r2SCAN predicts that TlZnPO4 (P21) (remark: signs depend on the cell's orientation) has an electronic part of the linear electro-optic coefficient r22 of -0.98 pm/V, an electronic part of the linear electro-optic coefficient r43 of 0.46 pm/V, an electronic part of the linear electro-optic coefficient r32 of 0.46 pm/V, an electronic part of the linear electro-optic coefficient r41 of -0.10 pm/V, an electronic part of the linear electro-optic coefficient r12 of 0.27 pm/V and an electronic part of the linear electro-optic coefficient r52 of -0.10 pm/V.